Simulation summary

crystal & space group & system & method & remark & axial ⁹¹Zr hyperfine coupling b (A∥ = a + 2b) [MHz] \\
\hline
monoclinic ZrO2 & P2_1/c, no. 14 & substitutional germanium on the zirconium site (GeZr), charge -1, spin 1/2, about C1 symmetry, nucleus: Zr with 7 O at 2.04 to 2.28 Å, 3.65 Å from the atom with the most spin & HSE & this charge is never the stable one; the isotropic part lacks core polarization & -1.43 \\
HfZrO4 & Pc & Fe on Hf's site, polar orthorhombic phase, Hf and Zr in alternate (001) planes, charge -1, spin 5/2, about C1 symmetry, nucleus: Zr with 7 O at 2.02 to 2.29 Å, 3.59 Å from the atom with the most spin & DD-PBE0 on HSE06 geometries & hardly checked against measurements for such a metal; the isotropic part lacks core polarization & -0.31 \\